DFT results

Within GGA-PBE, SrCaHfZrO6 in I-4 (remark: doubtful: the cell and its end members may not have kept one structure) is found to have a ΔH_mix relative to SrCaHf2O6 (I-42m) and SrCaZr2O6 (I-42m) of 0.113 meV/atom.